Computed values

strontium zinc indium germanide SrZn2InGe in I4mm by r2SCAN meta-GGA => colour CIELAB (L*) 78, colour CIELAB (a*) -1, colour CIELAB (b*) -6, colour CIELAB (C*) 6